At the PBEsol level, In2B3P4As (space group No. 160) (remark: without LO-TO splitting) shows a highest Γ-point phonon frequency of 795 cm-1.